Computed values

1. AgAsF4 [Cmmm]: PBEsol m_e* 0.87 m₀